crystal, space group, theory, remark, alloy formation enthalpy from the C2/m parent compounds Au3In2Sb2 and Ag3In2Sb2 [meV/atom]
Ag1 Au5 In4 Sb4, #2, PBEsol, doubtful: a label or description may not fit the structure that was computed, -1.422